Computed values

Cu(Si) Σ11 (113)/[1-10] symmetric tilt grain boundary, fcc Cu host with Si at the boundary, one Cu atom replaced by solute per 0.85 nm² of GB, 1.2 Å from the boundary plane by r²SCAN (remark: this method missed its lab check) => energy change on moving the solute from a substitutional site in bulk Cu to the segregation site -0.08 eV